The (11-20) surface of W4C3 in R-3m (7.5 Å film) was studied in r²SCAN, where its γ_surf equals 2.51 J m-2. The (10-10) surface of Ti2Al in P-62m (4.3 Å film) was studied in HSE06 (remark: doubtful: it includes the strain energy of another functional's geometry), where its γ_surf equals 1.84 J m-2. The (11-20) surface of Ir2PdNi in R-3m (8.1 Å film) was studied in vdW-DF-cx (remark: doubtful: it includes the strain energy of another functional's geometry), where its γ_surf equals 3.22 J m-2. Within r²SCAN+D3(BJ), a (001) slab of CaTiF₆ in No. 225 (12.3 Å film) is found to have a γ_surf of 0.38 J m-2.